Calculated properties

## BaSrHf2O6 (Fm-3m), +1% biaxial strain in the (111) plane
PET-MAD-S 1.6 (machine-learned potential) results
volume: 14.4 Å^3/atom

## Mo3TiS5Se3 (P3m1, #156), with the lattice vectors of Hf3TiS5Se3
optB88-vdW results
near-Fermi-level density of states (DOS, window half-width ≈ 0.4 eV): 0.907 states/eV per atom

## Fe2CoPtB2 (Fmm2, #42), with the lattice vectors of Fe2CoNiB2
LDA results
total magnetic moment per atom: 0.43 μB per atom

## GeF4, two-dimensional crystal
r²SCAN+SOC results
ionization potential: 11.23 eV

## Ba2ZrTiO6 (P4/mmm), -1.5% biaxial strain in the (110) plane
PBE results
volume: 13.8 Å^3/atom

## CaZnSeTe (R3m, #160), under an applied pressure of 3 GPa
PBEsol results
calculated energy gap: 0.61 eV

## ScGaO3 (R32, #155), R32-ordered, unlike-pair fraction 75%
PBEsol results
volume: 10.7 Å^3/atom

## Al4C2Si (R3m, #160)
r2SCAN results
volume: 13.8 Å^3/atom